{"compound": "Al1 In1 N3 Y1", "space_group": "I4mm", "system": "2.5 GPa", "method": "PBEsol", "(V − V0)/V0 [%]": -1.362}
{"compound": "AuInSTe", "space_group": "R3m", "system": "at 3 GPa", "method": "PBE", "(V − V0)/V0 [%]": -7.191}